At the r2SCAN level, S on O's site next to interstitial Li in monoclinic HfO2 (space group P21/c) (charge +1, on the O site with 3 Hf at 2.04 to 2.14 Å, atom: Hf with 6 O at 2.03 to 2.41 Å, 1 S at 2.37 Å and 1 Li at 2.49 Å, 2.4 Å from the defect) shows a ground-state Bader charge of Hf of 2.50 e and a change in Hf Bader charge relative to the perfect crystal of -0.15 e.